Calculated properties

When wurtzite AlN alloyed with In and Lu at 4.17% and 4.17% of the cation sites, respectively (cell relaxed to zero stress, single Al44In2Lu2N48 SQS, all units switched together via the layered hexagonal phase) is calculated with HSE06 on r2SCAN+rVV10 geometries (remark: not checked against measurements), the polarization switching barrier is 233.4 meV per formula unit.